* CoIrNi (P3m1): GGA-PBEsol (remark: doubtful) density of states within about 0.4 eV of the Fermi level 1.405 states/eV per atom, largest spin moment on one atom 1.603 μB